| compound | space group | case | theory | remark | result |
|---|---|---|---|---|---|
| In-Ga-O in the amorphous phase (In:Ga at. ratio 1:5) | - | Ga atom (with a share of the trapped electrons; neighbours O at 1.89, 1.95 and 1.98 Å; nearest metal Ga at 2.59 Å; 1.41 Å from the defect) at an O vacancy (charge 0; the missing O was bonded to 3 Ga; nearest metals Ga at 1.4 Å, Ga at 1.6 Å, Ga at 2.8 Å, Ga at 3.2 Å and Ga at 3.4 Å) | r2SCAN ΔSCF | not checked against measurements; a learned potential made the glass | Ga 2p chemical shift in binding energy, referenced to the average of all Ga sites in the defect-free film -0.09 eV |
| Al₂O₃/GaN(0001) | - | Ga atom (bonded to 2 O at 1.87 to 2.07 Å and 2 N at 1.96 to 1.97 Å; 2.6 Å from the defect's centre; 0.5 Å into the GaN from the interface at the Ga face (0001) of GaN) at an N vacancy with added 2 F (charge +1; 1.1 Å into the GaN from the interface at the Ga face (0001) of GaN) in a stack | HSE06 ΔSCF | atoms' shifts narrowly missed their lab check; one small model of the interface; the glass has partly ordered; includes a wider rearrangement of the stack | E_B(Ga 2p) − ⟨E_B⟩(Ga 2p inside defect-free GaN) 1.24 eV |
| zinc blende gallium monoarsenide | F4̄3m, No. 216 | nearest-neighbor Be_{Ga}–V_{As} pair, charge 0, atom: Ga with 3 As at 2.50 to 2.62 Å and 1 Ga at 2.94 Å, 2.0 Å from the defect | HSE06 ΔSCF on r2SCAN geometries | such values missed their lab check, which had only other elements; one k-point can split like atoms by about 0.3 eV | ΔE_B(Ga 2p) relative to the perfect crystal -0.13 eV |
| Ga-Zn-O in the amorphous phase (Ga:Zn at. ratio 1:1) | - | Ga atom (neighbours O at 1.78, 1.82 and 1.85 Å; H at 1.66 Å; nearest metal Zn at 2.75 Å; 1.66 Å from the defect) at an O vacancy holding one H (charge +1; as H on metal; the missing O was bonded to 2 Ga and 1 Zn; nearest metals Ga at 1.8 Å, Ga at 1.9 Å, Zn at 2.6 Å, Zn at 2.9 Å and Ga at 3.3 Å) | HSE06 ΔSCF on r2SCAN geometries | not checked against measurements; a learned potential made the glass; without the cell's charged background, about 0.2 eV higher per unit of positive charge | Ga 2p chemical shift in binding energy, referenced to the average of all Ga sites in the defect-free film -0.17 eV |
| β-gallia | - | nearest-neighbor N_{O}–Zn_{Ga} pair, charge 0, on the O site with 3 Ga at 1.84 to 1.94 Å and the Ga site with 4 O at 1.84 to 1.87 Å, atom: Ga with 3 O at 1.84 to 1.87 Å and 1 N at 1.93 Å, 1.9 Å from the defect | r2SCAN ΔSCF | such values missed their lab check, which had only other elements | ΔE_B(Ga 2p) relative to the same site in the perfect lattice -0.06 eV; Ga 2p BE shift referenced to the mean over Ga sites in the pristine host -0.01 eV; initial-state component of the gallium 2p XPS chemical shift, referenced to the same crystallographic site in the defect-free host 0.09 eV; final-state contribution to the Ga 2p core-level shift relative to the same site in the perfect crystal -0.15 eV |